DFT results

## Bi₄Ni₄Zr₃ in I4̄2m, tetragonal
r²SCAN results
CBM effective mass: 0.76 m_e

## Sr₂RaSe₃ in P3̄m1, trigonal
r²SCAN+rVV10 results
CBM effective mass: 0.42 m_e

## Cu₃Se₂O₆I₂ in C2/m, monoclinic
r²SCAN+rVV10 results
CBM effective mass: 1.30 m_e

## C₄H₁₄F₄N₂O₂V in P1̄, triclinic
r²SCAN+rVV10 results
CBM effective mass: 15.00 m_e